Calculations on Hf2PdCu (space group No. 123) with r2SCAN yield a colour parameter L* of 78, a CIE a* of 3, a CIELAB b* of 9 and a chroma C* of 10. Calculations on Cs4PoS (space group P4/mmm) with r2SCAN+rVV10 yield a calculated direct gap Eg^dir of 1.77 eV and a calculated fundamental gap including spin–orbit effects of 1.37 eV. Calculations on VMn2Pd9 (space group No. 123) with r2SCAN yield a formation enthalpy of -0.34 eV atom⁻¹. With r2SCAN, we obtain for Mg8PtZn2 (space group C2/m) a bulk modulus B of 51 GPa.